Calculated properties

compound; case; method; remark; result
decomposition of surface-bound HCOOH to surface-bound HCOO and H on Ir(111) with 7.8 coadsorbed Cl atoms per nm²; slab area 1.03 × 10⁻¹⁴ cm² per cell; RPBE//rev-vdW-DF2; "not checked against measurements; the search may have missed a lower arrangement of the layer"; energy of reaction with all species adsorbed separately 1.09 eV
amorphous GaF3; ligand transfer F* + TiCl4 → Cl* + TiFCl3, which hands Cl to a top Ga atom (originally bonded to 5 F), 1.39 nm² cell; RPBE//r²SCAN+rVV10; "not checked against measurements; one site of one small amorphous model"; "ΔE (separated reactants → separated products) -0.58 eV; E(adsorbed products) − E(separated reactants) 0.10 eV; ΔE_des of the gaseous product -0.68 eV"
fluorinated α-Al2O3(0001), with 15.3 F per nm²; ligand transfer F* + SiH2Cl2 → Cl* + SiH2FCl, which hands Cl to a top Al atom (originally bonded to 3 O and 3 F), 1.37 nm² cell; rev-vdW-DF2//r²SCAN+rVV10; "not checked against measurements; a surface atom is also pulled from its site; the product has a lower form"; "ΔE (separated reactants → separated products) 2.08 eV; ΔE_des of the gaseous product 0.49 eV"
N₂H₄* → 2 NH₂* on Cp-precovered Rh(211) (1.7 Cp/nm²); slab area 1.78 × 10⁻¹⁴ cm² per cell; r²SCAN+rVV10//rev-vdW-DF2; "not checked against measurements; the search may have missed a lower arrangement of the layer; the slab's lower magnetic state isn't used"; energy of reaction with all species adsorbed separately -2.38 eV
hydroxylated m-HfO₂(1̄11), OH_t = 2.3 nm⁻² and OH_br = 2.3 nm⁻² (t = terminal, br = bridging); "reaction O-H* + O-Sn(NMe2)3* → (O)2Sn(NMe2)2* + HNMe2 (later ligand exchange; following O-H* + Sn(NMe2)4 → O-Sn(NMe2)3* + HNMe2; the grafted Sn is bonded to two O of the surface), slab model with a 1.31 nm² lateral cell"; r²SCAN+rVV10; not checked against measurements; "overall reaction energy to separated products, best site found 1.68 eV; ΔEr to the adsorbed product state, prior to desorption 0.73 eV"
the reaction Mo(NH3)(PF3)4* → Mo(NH3)(PF3)3* + PF3* on Mo/N-terminated β-Mo2N(001); -; optB88-vdW//rev-vdW-DF2; this method puts whole depositions too far uphill; energy of reaction with all species adsorbed separately -1.11 eV
reaction HCl* → Cl* + H* on Ru/Si-terminated CsCl-type RuSi(110) precovered with 8.2 Cl per nm²; slab area 0.97 × 10⁻¹⁴ cm² per cell; rev-vdW-DF2; "not checked against measurements; the surface itself rearranges; the layer rearranges into a higher form than its reference, and a lower one may exist; the layer rearranges into a lower form than its reference; the layer has a lower arrangement that the search missed; the search may have missed a lower arrangement of the layer"; energy of reaction with all species adsorbed separately 0.27 eV
the reaction BBr3* → BBr2* + Br* on Mo(111); -; RPBE//rev-vdW-DF2; not checked against measurements; energy of reaction with all species adsorbed separately -0.73 eV
conversion of surface-bound Al(CH₃)₂ and WCl₆ into surface-bound Al(CH₃)₂Cl and WCl₅ on W(110); -; optB88-vdW//rev-vdW-DF2; this method puts whole depositions too far uphill; energy of reaction with all species adsorbed separately -3.48 eV
silicon oxycarbide (amorphous, 9 at% C, 0 at% H, model formula Si₄₂C₁₀O₆₄); reaction Si-O + HBr → Si-Br + H-O of one molecule with one Si-O bond, single site chosen for a low-energy transition state: bond length 1.68 Å, Si under attack with 3 O and 1 C neighbors, departing O with 2 Si neighbors and a bond angle of 125°; PBE0-D3(BJ) on r²SCAN+rVV10 geometries; "the same calculation in r2SCAN+rVV10 missed its lab check on reaction energies; the glass is a bond-switching model"; energy of reaction from the separated gas molecule and glass, negative when energetically favored -1.12 eV
reaction Al(Me-amd)(C₂H₅)₂* → Al(C₂H₅)₂* + Me-amd* on Al-terminated NiAl(100); Me-amd: N,N'-dimethylacetamidinate; r²SCAN+rVV10//rev-vdW-DF2; "this method puts whole depositions too far uphill; a bond is so stretched that an adsorbate may be little more than its pieces"; energy of reaction with all species adsorbed separately 0.23 eV
reaction Al(iPr-amd)(CH3)2* → Al(CH3)2* + iPr-amd* on Al/Cu-terminated η2-CuAl(001) (axes b < c < a); iPr-amd: N,N'-diisopropylacetamidinate; optB88-vdW//rev-vdW-DF2; this method puts whole depositions too far uphill; energy of reaction with all species adsorbed separately -0.30 eV